Computed values

ordered Zn₀.₈Cd₀.₂S₀.₆Se₀.₄ (space group Immm) was studied in GGA-PBEsol (remark: doubtful: the cell and its end members may not have kept one structure), where its E_mix (ref. Cd₅S₃Se₂ and Zn₅S₃Se₂, both Immm) equals 15.86 meV per atom.